DFT results

(10$\bar{1}$0) surface of α-quartz SiO$_2$ bearing 7.6 vicinal silanols per nm², gain peak (mostly the O-H stretch of hydrogen-bonded OH bonded to Hf and Si; the lower in wavenumber of 2 such) in the infrared difference spectrum (after less before, reacting groups only, field normal to the surface, 20 cm-1 line width) of the step O-H* + HfCl4 → O-HfCl3* + HCl, in-plane cell area of 1.3 nm²
functional: r2SCAN+rVV10
remark: such values missed their lab check in r2SCAN+rVV10; the product may have lower forms
harmonic wavenumber: 3365 cm-1